compound & space group & system & theory & remark & result \\
\hline
silicon carbide & No. 216 & Mg_Si substitutional defect at a 90° Shockley partial with Si core, Burgers vector 1/6⟨112⟩, line along ⟨110⟩, glide plane (111), core structure: glide set, with the double-period reconstruction, one defect per 12.3 Å of line & r²SCAN & - & d$_{NN}$(Mg) at the dislocation core, q = 0 2.04 angstrom; net atomic charge of Mg at the dislocation core from Löwdin population analysis, charge state 0 1.57 e; distance of the lowest-energy site from the dislocation core centre, charge state 0 0.7 angstrom; excess Voronoi volume of its most stable site in the clean dislocation core, for charge state 0 10.9 % \\
gallium phosphide & No. 216 & Ga-site Mg at the Ga core of the 90° Lomer dislocation, Burgers vector 1/2⟨110⟩, line along ⟨110⟩, glide plane (001), core structure: 5/7 ring, one defect per 15.4 Å of line & r²SCAN & the crystal between the cell's cores is strongly sheared & nearest-neighbor distance of Mg in bulk, q = -1 2.46 angstrom; net charge on the magnesium atom from Löwdin population analysis, for the bulk defect with total charge -1 1.44 e \\